First-principles data

amorphous In-Ga-Zn-O (In:Ga:Zn = 2:1:1), O atom (neighbours Ga at 1.85 Å (which has 4 O), Zn at 1.91 Å (4 O), In at 2.23 Å (5 O), In at 2.24 Å (6 O); 3.13 Å from the defect) at an O vacancy (charge +2; the missing O was bonded to 1 In and 2 Ga; nearest metals Ga at 1.7 Å, Ga at 2.2 Å, In at 2.3 Å, Zn at 3.1 Å and In at 3.3 Å), 1 eV broadening, energy scale calibrated to ZnO's measured peak / r²SCAN with half a core hole (remark: such values missed their lab check; a learned potential made the glass; includes a lasting rearrangement of the glass) / energy position of peak 5 of 6 in the O K-edge X-ray absorption near-edge structure: 543.3 eV / energy position of peak 6 of 6 in the O K-edge X-ray absorption near-edge structure: 546.2 eV
amorphous In-Zn oxide (In:Zn = 1:2), O atom (bonded to 2 In and 2 Zn; 3.66 Å from the defect) at an O vacancy (charge 0; the missing O was bonded to 2 In and 1 Zn; nearest metals In at 1.6 Å, Zn at 1.6 Å, In at 2.1 Å, Zn at 2.9 Å and Zn at 3.2 Å) / LAK on r²SCAN geometries (remark: such values missed their lab check; a learned potential made the glass) / ¹⁷O QCC (C_Q): 3.62 MHz
SiH3N(CH3)2 adsorbed on Si-terminated tetragonal MoSi2(112) precovered with 19.4 Mo per nm², 1.24 nm² cell / rev-vdW-DF2 (remark: this method missed its lab check on clean surfaces; the surface itself rearranges; the layer rearranges into a lower form than its reference; an adsorbed state may be short-lived; it may split as it lands) / adsorbate binding energy (negative = attractive): -3.75 eV
a free-standing (010) film of 6 cation layers cut from polar orthorhombic (Pca21) Hf0.5Zr0.5O2, polar axis c, Hf and Zr in alternate planes, 2×1 cell, bare, doped with 1 La for Hf and 1 interstitial H per 53 Å² cell, dopants in the outermost cation layer / one-shot HSE06 on r²SCAN+rVV10 orbitals and geometries (remark: not checked against measurements; the k-mesh can miss a band edge) / dopant-side surface ionization potential: 7.09 eV / IP (far surface): 8.85 eV / χ (dopant-side surface): 1.86 eV / E_vac − E_CBM at the far surface: 3.62 eV / computed bandgap energy (counting any surface states): 5.2 eV
reaction Ir(EtCp)(CO)2* + O* → Ir(cyclo[C(CHCH3)CHCHCHCH])(CO)2* + OH* on Ir(111) precovered with 7.4 O per nm², 1.61 nm² cell / r²SCAN+rVV10//rev-vdW-DF2 (remark: the same calculation in rev-vdW-DF2 missed its lab check on clean surfaces' barriers; the clean surface's cell may differ in width) / ΔEa,app (covered − clean), with gas-phase reference states: 2.26 eV
Hf [P6_3/mmc, No. 194], interstitial Si diffusion / PBEsol on r²SCAN geometries (remark: not checked against measurements; activation energies built on it missed their lab check) / migration energy in the (001) plane: 0.83 eV / migration energy for three-dimensional diffusion: 1.24 eV
Al(CH3)2(ads) on RuAl(100) (Al-term., 11.2 CO/nm² preadsorbed), 1.07 nm² cell / RPBE//rev-vdW-DF2 (remark: the same calculation in rev-vdW-DF2 missed its lab check on clean surfaces; the layer rearranges into a higher form than its reference, and a lower one may exist; an adsorbed state may be short-lived) / formation energy w.r.t. Al(s) + CH4(g) + H2(g): 4.10 eV
reaction NiCl* → Ni* + Cl* on Ni/Si-terminated NiSi(010) (axes b < a < c) / r²SCAN+rVV10//rev-vdW-DF2 (remark: the same calculation in rev-vdW-DF2 missed its lab check; the saddle has no imaginary mode on a rigid slab; the saddle is mainly another motion than the bond's breaking) / activation energy (Ea) relative to the adsorbed reactant state: 0.12 eV
bare anatase TiO2(101), reaction TiCl4 → TiCl3* + Cl* (dissociative adsorption), 1.16 nm² cell / r²SCAN+rVV10 (remark: charges from the smooth valence density) / Bader charge on the reacting O atom in the transition state: -1.16 e / Bader charge on the reacting Cl atom in the transition state: -0.59 e
aqueous cleavage of the Si-O bond of Si(OH)3-OAs(OH)2 (a cluster model of arsenic-doped oxide) by OH⁻ with N(CH3)4⁺, 3 further explicit waters, etchant at 1 mol/L, its parts already together, associative path / ωB97M-V/C-PCM//B3LYP-D4 (remark: this method missed its lab check) / effective activation Gibbs energy at 25 °C (maximum rise above the lowest preceding minimum, reactants included): 57.5 kJ mol⁻¹ / base-10 logarithm of the per-bond Eyring rate in s⁻¹ at 25 °C and a pre-associated etchant concentration of 1 mol L⁻¹: 2.7
α-MoB / r²SCAN + SOC (remark: not checked against measurements) / λe-ph: 0.408 / λtr (∥ a): 0.441 / λtr along the c axis: 0.395 / logarithmically averaged phonon energy ħω_log: 32.0 meV
Zn_Ta substitutional defect in amorphous TaB2, mean over sites / RPBE on r²SCAN geometries (remark: not checked against measurements; a learned potential made the glass; only 1 site gave a value; sites were chosen for an easy hop of the host's atom) / difference in vacancy-mediated diffusion activation energy from Ta self-diffusion, taken as barrier difference less vacancy binding energy: -1.98 eV
zincblende ZnTe, vacancy-H pair (V_Te–H_i), in its lowest form at each charge / DFT-r2SCAN (remark: not checked against measurements) / ΔV_rel (q = +1, EF = EV): -0.4 Å^3 / relaxation volume in charge state +1 with the Fermi level at the conduction band minimum: 15.8 Å^3 / lowest (most negative or least positive) strain derivative of the formation energy among defect orientations, (001) biaxial tension, charge state +1, Fermi level at the valence band maximum: -25 meV/% / (dE_f/dε_∥)_max over orientations, (001) biaxial strain, tension positive, q = +1, EF = E_VBM: 52 meV/% / lowest slope of formation energy vs. tensile strain among defect orientations, uniaxial stress along [110], charge +1, Fermi level at the valence band maximum: -16 meV/% / maximum strain derivative of the defect formation energy over orientations, uniaxial tension along [110], charge state +1, Fermi level at the VBM: 68 meV/%
amorphous In-Ga-Zn-O (In:Ga:Zn = 4:1:1), In atom (with a share of the trapped electrons; neighbours O at 2.15, 2.18, 2.24, 2.27 and 2.30 Å; nearest metal In at 2.86 Å; 3.89 Å from the defect) at interstitial H (charge -1; as a hydroxyl; nearest metals Zn at 2.4 Å, In at 2.6 Å, In at 2.7 Å, In at 3.0 Å and In at 3.3 Å) / DFT-r2SCAN (remark: not checked against measurements; a learned potential made the glass; metals trap two of the electrons, and in HSE06 such forms are almost never as stable as charge +1; includes a lasting rearrangement of the glass; without the cell's charged background, about 0.2 eV higher per unit of positive charge; with the core hole its sign may differ) / initial-state In 1s core-level binding energy shift relative to the In average in the defect-free film: 0.13 eV / initial-state contribution to the In 1s binding energy shift, referenced to the same atom with no defect present: 0.65 eV
Y2Si2O7 in the amorphous state, one N2 molecule, at one cell's bottleneck, in a ring of 3 Y, 2 Si and 5 O atoms, centred 1.74 Å from the nearest atom of the undisturbed glass, closest contact N to O 2.27 Å / rev-vdW-DF2 on r²SCAN+rVV10 geometries (remark: not checked against measurements; a learned potential made the glass; bonds of the glass change; a lower path may be missing) / permeation energy barrier ΔE_perm (top of the easiest pathway through the glass, with the free gas as zero): 2.74 eV / bottleneck energy of the easiest diffusion path through the glass, relative to the most stable site: 2.36 eV
perovskite polymorph of KTaO3, (111) film at -2% biaxial strain, space group R-3m, pseudocubic axes a ≤ b ≤ c, single domain at 0 K and fixed strain / DFT-PBEsol (remark: the same calculation in r2SCAN+rVV10 missed its lab check; the soft mode is very sensitive to the pseudopotentials) / out-of-plane differential permittivity averaged over fields from −1 to +1 MV/cm: 145 / field-induced polarization perpendicular to the film at 1 MV/cm: 12.79 μC/cm2 / dielectric energy storage density under a field of 1 MV/cm perpendicular to the film: 5.80 J/cm³
hexagonal GaN, Al-Be pair (Al_Ga–Be_Ga), net spin 1 μB at charge 0 and 0 μB at charge -1 / DFT-r2SCAN (remark: one charge would lose its carrier to a band; such energies were too low in their lab check) / vertical emission energy for radiative electron capture at charge state 0: 1.42 eV / vertical hole photoionization energy of the defect in charge state 0: 0.95 eV
amorphous Al2O3 surface at a coverage of 7.2 OH per nm², C atom (in a molecule with no bond to the surface; bonded to 2 F and C; one of 2 alike) of intact adsorbed hexafluorobutadiene, coverage 0.90 per nm² / r²SCAN on r²SCAN+rVV10 geometries (remark: one small patch, and a learned potential made the glass; the surface is metastable, as it has a lower form) / Q_Bader of C (ground state): 1.09 e / final-state Bader charge of C, including the core-hole charge: 0.31 e / ΔN_Bader of the adsorbate (core-hole state minus ground state, overestimates charge transfer): 0.08 / difference between the highest and lowest initial-state C 1s shifts of like atoms: 0.14 eV
a-In-Zn-O (cation ratio In:Zn = 1:5), O atom (neighbours Zn at 1.88 Å (which has 4 O), Zn at 1.94 Å (4 O), Zn at 2.02 Å (4 O), In at 2.15 Å (6 O)), defect-free, quenched sample 4, 1 eV broadening, energy scale calibrated to ZnO's measured peak / LAK with a full core hole on r²SCAN geometries (remark: such values missed their lab check; a learned potential made the glass) / O K-edge absorption onset at a cross section of 0.25 Mb: 532.24 eV / center of gravity of the O K-edge absorption from 528 to 548 eV: 538.69 eV / X-ray absorption peak energy Ep (O K edge, 1st of 2 peaks): 535.1 eV / position of the 2nd of 2 oxygen K-edge absorption peaks: 537.8 eV
rutile SnO2 [P42/mnm], S on O's site, charge +1, spin 1/2, about C2v symmetry, nucleus: S with 3 Sn at 2.36 to 2.40 Å, part of the defect and with the most spin / DFT-HSE06 (remark: this charge is never the stable one; the isotropic part lacks core polarization) / smallest-magnitude principal component of A(³³S): -47.2 MHz / ³³S principal hyperfine coupling constant of intermediate magnitude: -47.7 MHz / largest-magnitude principal value of the ³³S hyperfine tensor: 189 MHz
loss of one H atom from adsorbed SiH4 to the Mo(321) surface, leaving SiH3* and H*, at a silicon precoverage of 5.4 atoms per nm², 1.11 nm² cell / harmonic transition-state theory on optB88-vdW//rev-vdW-DF2 (remark: the same calculation in rev-vdW-DF2 missed its lab check on clean surfaces' barriers) / log10 of the fraction of gas-phase collisions with the surface that lead to reaction at 300 °C: 0.0
a-SiO2 on a-InGaZnO4 (model 2), O atom (bonded to 1 H at 0.98 Å and 1 Si at 1.66 Å with an angle of 115°; bonded to the added H; 0.4 Å into the amorphous InGaZnO4 from the interface) at an O vacancy with added 2 H (charge +4; 0.2 Å into the amorphous SiO2 from the interface) in a stack / r²SCAN ΔSCF on HSE06 geometries (remark: atoms' shifts narrowly missed their lab check; one small model of the interface; atoms move off their sites; the passivant doesn't stay bonded at the defect) / O 1s core-level shift (CLS) referenced to the same atom in the defect-free cell: 3.19 eV
fluorinated monoclinic HfO2(-111), with 18.3 F per nm², F atom (in a molecule with no bond to the surface; bonded to Cl; F-Cl 1.60 Å) of intact adsorbed ClF3, coverage 0.76 per nm² / HSE06 ΔSCF on r²SCAN+rVV10 geometries (remark: its lab check passed, but had no case like this; the surface is metastable, as it has a lower form; partly dissociated, with a bond stretched by over 18%; a bond of the surface opens; less sure, as electrons probably drifted into a level that the hole pulls down) / EB(F 1s) (adsorbate-free surface E_vac = 0, calibrated to one experimental line): 694.80 eV
bare Si(100), with buckled dimers (p(2×2)), band of the antisymmetric C-H stretch of CH3 bonded to N (the higher in wavenumber of 2 such; 9 modes per cell) at the reacting site after the step HfCp(NMe2)3 → Hf(C5H5)(NMe2)2* + NMe2*, 1.2 nm² cell / rev-vdW-DF2 (remark: the product may have lower forms) / harmonic vibrational frequency (intensity-weighted average): 2963 cm^-1
Ce-substituted Zn2SnO4 (P4122) (6.25% Sn-site substitution, [Ce] = 7.7×10²⁰ cm⁻³), periodic array of neutral dopants, at the undoped r2SCAN lattice, no spin-orbit coupling / DFT-r2SCAN (remark: not checked against measurements) / number of mobile carriers per dopant in the bands of the host: 0.00
saddle point for the gas-phase Nb(CH3)3Cl2 + HCOOH → Nb(HCOO)(CH3)2Cl2 + CH4 protonolysis reaction, singlet path / ωB97X-D3(BJ) / bond-forming H···C distance: 1.47 angstrom / Mayer bond order of the developing hydrogen–carbon bond: 0.34
α-cristobalite SiO2(101) with 4.9 single silanols per nm², gain peak (mostly the antisymmetric deformation of CH3 bonded to Si) in the infrared difference spectrum (after less before, reacting groups only, field normal to the surface, 20 cm-1 line width) of the step O-H* + SiMe3(OMe) → O-SiMe2(OMe)* + CH4, 1.6 nm² cell / r²SCAN+rVV10 (remark: such values missed their lab check in r2SCAN+rVV10; the product may have lower forms) / ν̃_harm: 1444 cm^-1
the aqueous cleavage of the Ga-N bond of Ga(OH)F(H2O)-NHGa(OH)2(H2O) (a cluster model of GaN) by H2O2 (keeping its O-O bond), 3 further explicit waters, etchant at 1 mol/L, a path on which the metal first binds the new group / ωB97M-V/C-PCM//B3LYP-D4 (remark: this method missed its lab check; includes the metal's uptake of water; the metal may hold too few waters; forms with a further bridge, which can be much lower, were left out) / free energy of the pre-reaction complex with respect to the isolated reactants at 25 °C: -11.6 kJ mol⁻¹ / ΔG at 25 °C from the separated reactants to the first transition state (Ga–O bond formation with hydrogen transfer): 30.6 kJ mol⁻¹ / Gibbs free energy of the intermediate (bond intact, new non-water ligand on the metal) relative to the separated reactants at 25 °C: -0.9 kJ mol⁻¹ / Gibbs free energy of TS2 (Ga–N bond cleavage) relative to the separated reactants at 25 °C: 53.8 kJ mol⁻¹ / product-complex free energy at 25 °C, referenced to the free reactants: -13.9 kJ mol⁻¹
bare monoclinic WO3(001), reaction H2S → SH* + H* (dissociative adsorption), 1.08 nm² cell / transition-state theory on HSE06-D3(BJ)//r²SCAN+rVV10 (remark: r2SCAN+rVV10 missed its lab check on barriers) / log rate (base 10, s⁻¹ per free site) with the gas at 1 Torr as the initial state, at 200 °C: -1.2 / log rate (base 10, s⁻¹ per free site) with the gas at 1 Torr as the initial state, at 300 °C: -0.7 / log rate (base 10, s⁻¹ per free site) with the gas at 1 Torr as the initial state, at 400 °C: -0.4 / log k (base 10, s⁻¹) referenced to the adsorbed state, T = 100 °C: -2.2 / log k (base 10, s⁻¹) referenced to the adsorbed state, T = 200 °C: 0.9 / log k (base 10, s⁻¹) referenced to the adsorbed state, T = 300 °C: 2.8
amorphous In-Ga-Zn-O (In:Ga:Zn = 1:4:1), Ga atom (bonded to 4 O; 3.92 Å from the defect) at an O vacancy holding one H (charge +1; as H on metal; the missing O was bonded to 2 Ga and 1 Zn; nearest metals Zn at 1.6 Å, Ga at 1.7 Å, Ga at 3.1 Å, Ga at 3.1 Å and Ga at 3.3 Å) / DFT-r2SCAN (remark: such values missed their lab check; a learned potential made the glass) / ⁷¹Ga QCC (C_Q): -19.6 MHz / EFG tensor asymmetry: 0.52
a-Ga-Zn-O (cation ratio Ga:Zn = 1:2), O atom (bonded to 3 Ga; to 2 Ga and 1 Zn without the defect; 2.44 Å from the defect) at an O vacancy (charge +2; the missing O was bonded to 1 Ga and 2 Zn; nearest metals Zn at 1.9 Å, Ga at 2.2 Å, Zn at 2.6 Å, Ga at 3.2 Å and Ga at 3.9 Å) / DFT-r2SCAN (remark: such values missed their lab check; a learned potential made the glass; includes a lasting rearrangement of the glass) / ¹⁷O QCC (C_Q): 5.32 MHz / EFG tensor asymmetry: 0.32
a-In-Zn-O (cation ratio In:Zn = 1:1), O atom (bonded to 2 In and 2 Zn; 3.10 Å from the defect) at an O vacancy holding one H (charge +1; as H on metal; the missing O was bonded to 2 In and 2 Zn; nearest metals Zn at 1.9 Å, In at 2.1 Å, In at 2.2 Å, Zn at 2.3 Å and Zn at 3.0 Å) / DFT-r2SCAN (remark: not checked against measurements; a learned potential made the glass; without the cell's charged background, about 0.2 eV higher per unit of positive charge; with the core hole its sign may differ) / initial-state O 1s core-level binding energy shift relative to the O average in the defect-free film: -0.01 eV / initial-state contribution to the O 1s binding energy shift, referenced to the same atom with no defect present: 0.06 eV